Calculated properties

| formula | space group | case | method | remark | result | experimental value |
|---|---|---|---|---|---|---|
| Hf4RhCu | P4/mmm | - | PBEsol | - | lowest optical phonon at the zone centre (negative if imaginary) 57.00 cm⁻¹; resistivity from phonons at 300 K (in the basal plane) 20.03 μΩ cm; resistivity from phonons at 300 K (along c) 42.19 μΩ cm; electron-phonon coupling constant λ 0.294; electrons' mean free path at 300 K 7.230 nm | - |
| Co₂MgMn | #123 | -1.5% (001) biaxial strain | r2SCAN | - | lowest optical phonon at the zone centre (negative if imaginary) 195.8 cm⁻¹ | - |
| ordered Cd₀.₅Hg₀.₅Se | #160 | - | PET-OMAD-S (machine-learned potential) | - | lowest optical phonon at the zone centre (negative if imaginary) 19.29 cm⁻¹ | - |
| BaCaMg2 | P4/mmm | - | r2SCAN | - | lowest optical phonon at the zone centre (negative if imaginary) 13.36 cm⁻¹ | - |
| Be₂Cd₃Se₅ | #160 | lattice fixed to that of Be₂Zn₃Se₅ | r2SCAN | - | lowest optical phonon at the zone centre (negative if imaginary) -35.76 cm⁻¹ | - |
| Li₂RhSb | #216 | - | rev-vdW-DF2 | - | lowest optical phonon at the zone centre (negative if imaginary) 144.8 cm⁻¹ | - |
| LiNbO3-type MgO₃Sn | - | - | PBEsol | - | lowest optical phonon at the zone centre (negative if imaginary) 186.6 cm⁻¹; mean lattice thermal conductivity at 300 K 15.74 W/(m K); lattice thermal conductivity across the c axis at 300 K 14.66 W/(m K); lattice thermal conductivity along the c axis at 300 K 17.89 W/(m K); mean lattice thermal conductivity at 300 K with a single isotope of each element 16.12 W/(m K) | MgO3Sn (phase not stated): thermal conductivity = 0.0761 W/(cm K) (317.3 K, bulk density 5.18 g/cm3, water absorption 0.26%), thermal conductivity = 0.0808 W/(cm K) (321.7 K, bulk density 5.18 g/cm3, water absorption 0.26%) |
| AlNTi₂ | #194 | +1% uniaxial strain parallel to [11̄00] | PBEsol | - | lowest optical phonon at the zone centre (negative if imaginary) 105.7 cm⁻¹ | - |
| BaN₂Si | #122 | +0.8% (110) biaxial strain | r2SCAN | - | lowest optical phonon at the zone centre (negative if imaginary) 71.32 cm⁻¹; mean electronic relative permittivity 5.600; long-wavelength refractive index (mean over directions) 2.366 | - |
| ordered InP₀.₈Sb₀.₂ | #44 | -3.6% (100) biaxial strain | r2SCAN | - | lowest optical phonon at the zone centre (negative if imaginary) 40.54 cm⁻¹ | - |
| As₂Hg₃I₂ | #12 | - | rVV10 | - | lowest optical phonon at the zone centre (negative if imaginary) 23.92 cm⁻¹ | - |
| tetragonal BaMoO₄ | - | - | r2SCAN | - | lowest optical phonon at the zone centre (negative if imaginary) 77.16 cm⁻¹; mean electronic relative permittivity 3.376; long-wavelength refractive index (mean over directions) 1.837; birefringence (extraordinary less ordinary index) -0.006 | - |
| CoSn | #194 | - | r2SCAN | - | lowest optical phonon at the zone centre (negative if imaginary) 146.6 cm⁻¹ | - |
| As₃Cd₂PSn₂ | #5 | - | SOGGA | - | lowest optical phonon at the zone centre (negative if imaginary) 41.05 cm⁻¹ | - |
| Ni2Cl5F3 | Cm | - | PBEsol | not the ground state | lowest optical phonon at the zone centre (negative if imaginary) -163.9 cm⁻¹ | - |
| Hg₆S₂Se₅Zn | #160 | - | PET-OMAD-S (machine-learned potential) | - | lowest optical phonon at the zone centre (negative if imaginary) 13.90 cm⁻¹ | - |
| BaMgOS | P63mc | on the lattice of BaCdOS | r2SCAN+D3(BJ)-ATM | - | lowest optical phonon at the zone centre (negative if imaginary) 47.25 cm⁻¹; mean electronic relative permittivity 3.736; long-wavelength refractive index (mean over directions) 1.933; birefringence (extraordinary less ordinary index) -0.084 | - |
| Mg₅NbO₆ | #12 | - | MACE-MPA-0 (machine-learned potential) | - | lowest optical phonon at the zone centre (negative if imaginary) 159.7 cm⁻¹ | - |
| CdHgSe₄Zn₂ | #111 | shear strain of +4.5% between the [110] and [001] directions | r2SCAN | - | lowest optical phonon at the zone centre (negative if imaginary) 31.62 cm⁻¹ | - |
| ordered Cd₀.₂₅Zn₀.₇₅Se | #115 | ε_biax = +1.5% in the (110) plane, all other strains zero | Stillinger-Weber (force field) | - | lowest optical phonon at the zone centre (negative if imaginary) 66.18 cm⁻¹ | - |
| AlGa₂InP₄ | #156 | - | PET-MAD-S 1.6 (machine-learned potential) | - | lowest optical phonon at the zone centre (negative if imaginary) 53.25 cm⁻¹ | - |
| BaHMgP | #186 | -3% (0001) biaxial strain | WC | - | lowest optical phonon at the zone centre (negative if imaginary) 69.19 cm⁻¹ | - |
| Mn3Co4Ge2 | P-3m1 | - | r2SCAN | - | lowest optical phonon at the zone centre (negative if imaginary) 122.0 cm⁻¹ | - |
| InK₂S₄Sc | #164 | - | r2SCAN | - | lowest optical phonon at the zone centre (negative if imaginary) 50.51 cm⁻¹; mean electronic relative permittivity 5.038; long-wavelength refractive index (mean over directions) 2.245; birefringence (extraordinary less ordinary index) -0.328 | - |
| BiCs₂F₅O | #107 | - | PBEsol | - | lowest optical phonon at the zone centre (negative if imaginary) 20.17 cm⁻¹ | - |
| NaAlSe2 | C2/c | -1.6% biaxial strain in the (001) plane | PET-OMat-S+D3(BJ) (machine-learned potential) | doubtful: it relaxed to a cell whose proportions differ from the given one's by over 8% | lowest optical phonon at the zone centre (negative if imaginary) 82.49 cm⁻¹ | - |
| Al₂GaMoSc₂ | #12 | - | PBEsol | - | lowest optical phonon at the zone centre (negative if imaginary) 125.0 cm⁻¹ | - |
| Cd₂Sc | #191 | lattice fixed to that of ScZn₂ | LDA | - | lowest optical phonon at the zone centre (negative if imaginary) -35.23 cm⁻¹ | - |
| Ag₂GaLaPt | #107 | - | PBEsol | - | lowest optical phonon at the zone centre (negative if imaginary) 87.22 cm⁻¹; resistivity from phonons at 300 K (in the basal plane) 21.55 μΩ cm; resistivity from phonons at 300 K (along c) 21.93 μΩ cm; electron-phonon coupling constant λ 0.279; electrons' mean free path at 300 K 9.393 nm | - |
| hexagonal diamond Si | - | +1% [0001] uniaxial strain, lateral dimensions fixed | r2SCAN | - | lowest optical phonon at the zone centre (negative if imaginary) 113.7 cm⁻¹ | - |
| RbCsSc2Te4 | P-6m2 | - | PET-MAD-S 1.6 (machine-learned potential) | - | lowest optical phonon at the zone centre (negative if imaginary) 32.69 cm⁻¹ | - |
| Cu₂LiS₄Sb | #121 | lattice fixed to that of LiCu₂BiS₄ | HSE06 | - | lowest optical phonon at the zone centre (negative if imaginary) 73.92 cm⁻¹ | - |